First-principles data

Crystal  Symmetry  System  Functional  Remark  Result
cubic ZnCuPtTa  No. 216  -  DFT-PBEsol  -  cell volume per atom 14.5 Å³/atom
Ca3RhZn3  P-1  Al substituting for Zn (3-fold site), 1 in 12  hybrid DFT (HSE06)  -  substitution energy -0.64 eV
(11-20) hexagonal CuNbSe2 surface  No. 186  d_slab = 8.8 Å  DFT (r2SCAN)  -  mean nearest-neighbor separation 2.407 Å; slab thickness between the outermost nuclei 7.834 Å; shortest interatomic distance 2.325 Å
(010) monoclinic TlMgCsTe2 surface  No. 12  d_slab = 7.0 Å  DFT-PBEsol  -  surface energy γ 0.28 J m-2
tetragonal Pd6ScMg  No. 123  neutral vacancy on the Pd sublattice (next to 8 Pd and 4 Sc), 32-site supercell  DFT (r2SCAN)  -  avg. 1NN radial relaxation around the defect (+ outward, − inward) -0.038 Å; maximum change in position of a host atom 0.039 Å
tetragonal Sc4Y5Mg  No. 123  neutral vacancy on the Y sublattice (site 3 of 3), 40-site supercell  DFT-PBEsol  -  N(E) within ~0.4 eV of EF 1.582 states/eV per atom
Ga2CoMg  -  (010) thin film, film thickness ~7 Å, plane indexed on the ordered lattice, In replacing the outermost Ga atoms  DFT (r2SCAN)  -  work function φ 4.39 eV
Au8AgIn2  Immm  neutral Ag interstitial, 33-atom cell  WC  -  N(E) within ~0.4 eV of EF 0.309 states/eV per atom
orthorhombic Zn4AgLa2Ge3  No. 21  In atom occupying a Ge lattice site (4-fold site), substituted fraction x = 1/9  HISS  -  N(E) within ~0.4 eV of EF 0.218 states/eV per atom
orthorhombic Ga4Se3S  No. 31  neutral H interstitial, relative to the pure elements, supercell of 32 atoms  SevenNet-l3i5+D3(BJ) (machine-learned potential)  -  energy of formation 0.40 eV
trigonal VWS4  No. 164  -  DFT (LDA)  -  N(E) within ~0.4 eV of EF 0.389 states/eV per atom; spin polarisation in the vicinity of the Fermi level -2.51 %; maximum spin magnetic moment on a single atom 0.306 μ_B
double perovskite NbScSr2O6  No. 14  Cl atom occupying an O lattice site (site 2 of 3), substituted fraction x = 1/24  DFT (r2SCAN)  doubtful: the cells may differ in a second way, such as a distortion that only some of them made, so their differences needn't come from the stated change  lattice constant a 5.792 Å; lattice parameter b 5.774 Å; unit-cell edge length c 9.966 Å; mean distance between the dopant and its 2 nearest neighbours 2.428 Å; volume change per atom 2.883 %
cubic inverse perovskite Ca3GeO  -  Ti atom occupying a Ca lattice site, substituted fraction x = 1/24  mBEEF  -  total spin moment per cell 2 μ_B; maximum spin magnetic moment on a single atom 1.615 μ_B
Cs2PbO2  P-1  K substituting for Cs (site 3 of 4), 1 in 16  hybrid DFT (HSE06)  -  substitution energy 0.01 eV
InAg2Sr2  -  (101) thin film, film thickness ~9 Å, plane indexed on the ordered lattice, Na replacing the outermost Sr atoms  DFT-PBEsol  -  mean nearest-neighbor separation 2.931 Å; out-of-plane distance between the outermost atoms 9.225 Å; shortest interatomic distance between a substituted site and the remainder of the film 2.895 Å
PdCuZn2  P4/mmm  In substituting for Pd, 1 in 8  BEEF-vdW  -  N(E) within ~0.4 eV of EF 0.314 states/eV per atom
(101) tetragonal Ga2TiZr2 surface  No. 127  d_slab = 11.6 Å  DFT (r2SCAN)  -  mean nearest-neighbor separation 2.664 Å; slab thickness between the outermost nuclei 10.67 Å; shortest interatomic distance 2.482 Å
Al2ZnO4 spinel  No. 227  Re atom occupying a Zn lattice site, substituted fraction x = 1/8  DFT (r2SCAN)  doubtful: a missing or small moment may come from starting with too little spin, or none  lattice constant a 8.116 Å; mean distance between the dopant and its 4 nearest neighbours 2.057 Å; volume change per atom 1.313 %
layered NbLiO2  -  Ca atom occupying a Li lattice site, substituted fraction x = 1/8  rMS-RPBEl  -  substitution energy 1.87 eV
orthorhombic Sc5As4Se  No. 71  -  rev-vdW-DF2  -  N(E) within ~0.2 eV of EF 0.218 states/eV per atom
tetragonal Pt9Mn2Hf  No. 123  -  BLYP  -  N(E) within ~0.4 eV of EF 0.710 states/eV per atom; spin polarisation in the vicinity of the Fermi level 27.25 %; maximum spin magnetic moment on a single atom 3.738 μ_B
Hf5Te4  I4/m  I substituting for Te, 1 in 12  hybrid DFT (HSE06)  -  substitution energy 1.22 eV
RbTiSe2  -  (001) film, about 8 Å thick (on the ordered crystal's own axes), with S for the outermost Se  HISS  -  maximum spin magnetic moment on a single atom 0.804 μ_B
cubic Co4RuNb  No. 216  Zr atom occupying a Nb lattice site, substituted fraction x = 1/4  rVV10  -  N(E) within ~0.4 eV of EF 1.352 states/eV per atom; spin polarisation in the vicinity of the Fermi level -37.67 %; total spin moment per cell 23.29 μ_B; maximum spin magnetic moment on a single atom 1.353 μ_B
(001) monoclinic Co2Sc5 surface  No. 15  d_slab = 6.3 Å  hybrid DFT (HSE06)  -  work function φ 3.23 eV
monoclinic Al5InN3As3  No. 8  neutral vacancy on the As sublattice (site 1 of 3), relative to the pure elements, supercell of 36 atoms  PET-OMAD-S (machine-learned potential)  -  energy of formation 1.18 eV
(001) orthorhombic Zn6Cu5Pt surface  No. 71  d_slab = 5.7 Å  hybrid DFT (HSE06)  doubtful: it includes the strain energy of another functional's geometry  surface energy γ 1.27 J m-2
(0001) rhombohedral Sn4AgCo2 surface  No. 166  d_slab = 9.0 Å  hybrid DFT (HSE06)  -  work function φ 4.21 eV
Mg3CdSeTe3  Amm2  -  DFT-PBEsol  -  ΔHf -0.77 eV atom⁻¹
Pb2SO4F2  C2/c  Se substituting for F, 1 in 8  HISS  doubtful: the cell isn't fully relaxed  computed largest eigenvalue gap in the neighborhood of the Fermi level 2.777 eV; computed HOMO-LUMO gap 2.016 eV; total spin moment per cell 1 μ_B; maximum spin magnetic moment on a single atom 0.688 μ_B
(11-20) rhombohedral ZnHg2MgTe4 surface  No. 160  d_slab = 9.0 Å  vdW-DF-cx  -  ionization energy 5.26 eV
tetragonal Al4ScY5  No. 123  neutral Y-on-Al antisite (site 2 of 2), relative to the pure elements, supercell of 40 atoms  vdW-DF2  doubtful: it includes the strain energy of another functional's geometry  energy of formation 1.59 eV